First-principles data

Calculations on a struck Sb lattice atom in antimony(III) telluride (Sb2Te3) (tetradymite structure, bonded to 6 Te, 140-atom cell at 0 K, at r2SCAN+rVV10's lattice, kicked about 3° off [000-1], 49° from pointing at a bonded neighbour, on a line that passes 2.3 Å from the Sb atom 4.0 Å ahead, one trajectory after a recoil of 5.76 eV) with r²SCAN molecular dynamics yield a time of maximum E_pot of 316.6 fs, a distance of the primary knock-on atom (PKA) from its initial position when the potential energy is highest of 2.67 Å, a minimum Sb–Sb distance reached in the cell of 3.03 Å, a d_min(Sb–Te) reached in the cell of 2.56 Å and a minimum Te–Te distance reached in the cell of 3.26 Å. With PBEsol ΔSCF on r²SCAN+rVV10 geometries, we obtain for an F atom (bonded to Si, and to Si of the surface; one of 2 alike) of intact adsorbed SiF4 on bare β-Si3N4(0001) (coverage 0.67 per nm²) (remark: its lab check passed, but had no case like this; the surface is metastable, as it has a lower form; partly dissociated, with a bond stretched by over 18%; at best metastable, as a reacted form is lower) a BE(F 1s) relative to E_vac of the surface prior to adsorption (single-line experimental calibration) of 693.44 eV. Calculations on an O atom (bonded to 1 In, 1 Ga and 2 Zn; 3.23 Å from the defect) at an O vacancy (charge 0; the missing O was bonded to 2 In and 2 Zn; nearest metals Zn at 1.8 Å, In at 1.9 Å, Zn at 2.1 Å, In at 2.4 Å and Ga at 3.4 Å) in amorphous multicomponent oxide with In, Ga and Zn cations in a mole ratio of 4:2:3 with DFT-r2SCAN (remark: such values missed their lab check; a learned potential made the glass) yield a NQCC C_Q for ¹⁷O of -2.16 MHz and an asymmetry parameter of the nuclear quadrupole interaction of 0.40. With r²SCAN with half a core hole, we obtain for an O atom (neighbours Zn at 1.95 Å (which has 4 O), Zn at 1.97 Å (4 O), Zn at 2.01 Å (4 O), In at 2.28 Å (5 O)) in amorphous In-Zn oxide (In:Zn = 1:3) (defect-free, quenched sample 5, 1 eV broadening, energy scale calibrated to ZnO's measured peak) (remark: not checked against measurements; a learned potential made the glass) a σ_peak (O K-edge absorption, 1st of 3 peaks) of 1.00 Mb, an O K-edge XAS peak cross-section (peak 2 of 3) of 0.96 Mb and an O K-edge XAS peak height (absolute cross section, 3rd of 3 peaks) of 0.82 Mb. Calculations on the Se_P–V_P center in zincblende indium(III) phosphide (charge +1, spin 1/2, about C1 symmetry, nucleus: In with 3 P at 2.55 to 2.60 Å and 1 In at 3.14 Å, with the most spin) with DFT-HSE06 (remark: this charge is never the stable one) yield a Voronoi spin population of the atom of 0.216 electrons, a l = 0 projected spin population in the atom's PAW sphere of 0.060 electrons, a PAW-sphere p spin population of the atom of 0.124 electrons and an atomic d spin population ρd (PAW sphere) of 0.007 electrons. Calculations on F adsorbed on Sc-terminated ScSi(010) (axes c < a < b, the most weakly bound atom of an adsorbed layer of 5.2 F atoms/nm² (3 per cell), with the others left on the surface, most stable site) with rev-vdW-DF2 yield a vertical position of F above the clean surface's outermost atoms of 2.18 Å, a nearest-neighbor F–Sc distance of 1.86 Å, a minimum separation between this F and the remaining F adatoms of 3.91 Å and a Bader charge on F of -0.69 e. With HISS, we obtain for a Si dangling bond backed by two O and one Si near the SiO2/Si(110) interface (1.4 Å into the amorphous SiO2 from interface 1, total charge 0, reaction: Si-H + HCl → Si-Cl + H2) (remark: one path at one site in one model; the products have a lower arrangement; not checked against measurements) a final-state energy relative to the isolated neutral passivated site and gas-phase HCl of 0.17 eV. With HSE06 on r²SCAN geometries, we obtain for an In atom (with a share of the trapped electrons; neighbours O at 2.10, 2.20, 2.24 and 2.26 Å; nearest metal In at 2.75 Å; 2.78 Å from the defect) at an O vacancy holding one H (charge -1; as H on metal; the missing O was bonded to 4 In; nearest metals In at 2.0 Å, In at 2.4 Å, Zn at 2.6 Å, In at 2.8 Å and In at 2.8 Å) in amorphous multicomponent oxide with In, Ga and Zn cations in a mole ratio of 10:1:1 (remark: such values missed their lab check, which had only other elements; a learned potential made the glass; it may ionize in a larger cell; metals trap two of the electrons, and in HSE06 such forms are almost never as stable as charge +1; includes a lasting rearrangement of the glass) a nuclear quadrupole interaction constant C_Q(¹¹⁵In) of -284 MHz and an asymmetry parameter of the nuclear quadrupole interaction of 0.18. Calculations on the reaction Ge-O + NH3 → Ge-NH2 + H-O of one molecule with one Ge-O bond in amorphous-phase GeO2 (at one 1.77 Å bond picked for a low transition state, with the attacked Ge bonded to 4 O, and the leaving O to 2 Ge at an angle of 114° to the bond, in the product) with r²SCAN+rVV10 (remark: a learned potential made the glass) yield a Bader atomic charge Q of the attacked germanium centre of 2.41 e, a leaving O Bader charge of -1.23 e, a Bader charge of the nitrogen from the molecule of -1.37 e and a net atomic charge of the transferred H from Bader analysis of 0.63 e. With r²SCAN with semicore states, we obtain for a Ga atom (bonded to 4 O at 1.83 to 1.85 Å) in amorphous oxide of In and Ga in the atomic ratio 1:2 (defect-free, quenched sample 7) (remark: such values missed their lab check; a learned potential made the glass; the sign means little, as η is near 1) a ⁷¹Ga C_Q of 14.5 MHz. With DFT-r2SCAN, we obtain for Sb solute in cubic iridium (Ir) [Fm-3m] (remark: this method missed its lab check on differences between solutes) an equilibrium activation energy for diffusion by the vacancy mechanism, relative to its most stable site of 3.74 eV. With LAK on r²SCAN geometries, we obtain for a Ga atom (bonded to 4 O at 1.82 to 1.89 Å) in amorphous oxide of In and Ga in the atomic ratio 3:1 (defect-free, quenched sample 7) (remark: such values missed their lab check; a learned potential made the glass; the sign means little, as η is near 1) a ⁷¹Ga C_Q of -12.7 MHz. Calculations on the gas-phase reaction Mo(MeCp)(CO)(NO) + Si(OH)(OSiH3)3 → MoH(OSi(OSiH3)3)(MeCp)(CO)(NO) (second reactant: a molecular model of a lone silanol; surface modeled: silica) with PBE0-D3(BJ)//ωB97X-D3(BJ) (remark: not checked against measurements) yield a ΔH‡(298 K) relative to separated reactants on the singlet surface of -44.4 kJ/mol. Calculations on an O atom (bonded to 1 In and 2 Ga; 2.82 Å from the defect) at an O vacancy with one H 4.1 Å away (charge +1; as H on metal; the missing O was bonded to 3 Ga; the metals nearest to the vacant site are Ga at 2.2 Å, Ga at 2.6 Å, Ga at 2.9 Å, Ga at 3.1 Å and Ga at 3.1 Å) in amorphous oxide of In and Ga in the atomic ratio 1:5 with DFT-r2SCAN (remark: such values missed their lab check; a learned potential made the glass) yield a NQCC C_Q for ¹⁷O of 5.36 MHz and an asymmetry parameter of the nuclear quadrupole interaction of 0.68. With r²SCAN+rVV10, we obtain for V_O near the interface of amorphous SiO2 deposited on monolayer MoS2 (4.5 Å into the amorphous SiO2 from interface 1, total charge 0, reaction: Si-Si + H2 → Si-H + H-Si) (remark: one path at one site in one model; may include a change elsewhere in the stack; not checked against measurements) an activation energy of the forward reaction of 2.60 eV, a reverse barrier of 2.76 eV and an energy difference between final and initial states, E_f − Ei of -0.16 eV. With DFT-HSE06, we obtain for an As vacancy near the interface of HfO2 on Ga-terminated GaAs(001) (4.7 Å into the GaAs from interface 1, the upper cation-terminated (001) face of GaAs against HfO2, at a site bonded to 4 Ga) (remark: one site in one model; a metastable level; the defect moves or rebonds away from this site; not converged with the cell's size; this method missed its lab check) a vertical transition level relative to the valence band maximum of GaAs, q = -2 → -3 of 1.38 eV, a reorganization energy in the final charge state, q = -2 → -3 of 0.55 eV, a vertical transition level relative to the valence band maximum of GaAs, q = -3 → -2 of 0.58 eV, a reorganization energy in the final charge state, q = -3 → -2 of 0.26 eV and a configuration coordinate displacement ΔQ for the -2/-3 transition of 7.5 amu^½ Å.